OH-terminated α-cristobalite SiO₂(101) with 4.9 single Si-OH groups per nm², band of the Hf-N stretch of N bonded to two C, Hf and Zn (mixed with the skeletal bend at N bonded to two C, Hf and Zn; skeletal bend at Zn bonded to N and three O; one mode per cell) at the reacting site after the step Zn-O-H* + Hf(NMe2)4 → Zn-O-Hf(NMe2)3* + HNMe2 (earlier: ZnMe2 binds at O-H and loses Me as CH4, then H2O replaces the grafted group's Me with OH, releasing CH4), in-plane cell area of 1.6 nm²
functional: DFT-PBEsol
remark: the product may have lower forms
average bond length for the stretching mode: 2.169 angstrom